DFT results

* SiC (space group P63mc), Mg_Si at the C-core 90° Shockley partial in the basal plane, 4H polytype, Burgers vector 1/3⟨1-100⟩, line along ⟨11-20⟩, glide plane (0001), core structure: glide set, with the single-period reconstruction, one defect per 12.3 Å of line: r²SCAN shortest interatomic distance to Mg at the core in charge state -1 2.10 angstrom, Loewdin partial charge of the magnesium atom at the dislocation core, for overall defect charge -1 1.56 e, m_Hirshfeld(Mg) at the dislocation core, q = -1 0.05 Bohr magnetons, distance of the lowest-energy site from the dislocation core centre, charge state -1 1.8 angstrom, Voronoi excess volume, before segregation, of its most favourable core site at charge -1 2.1 %